First-principles data

With r2SCAN+rVV10, we obtain for a surface Mo atom (bonded to 2 O and 10 Mo, and to N of the adsorbate; 1.1 Å below the adsorbate-free surface's top heavy atom) beside the adsorbed product of the step N2H4 → NHNH2* + H* (N2H4 dissociates at a bond to H) on Mo(110)-(2×1)-O (θ = 1/2, 3-fold hollow sites) (coverage 0.89 per nm²) (remark: the product may have lower forms) a shortest Mo–O bond length of 2.05 angstrom, a maximum bond distance r_max(Mo–O) of 2.10 angstrom, a minimum Mo–Mo bond length of 2.63 angstrom, a Mo-Mo bond length (max) of 3.17 angstrom and a Mo–N(ads) bond length of 2.16 angstrom.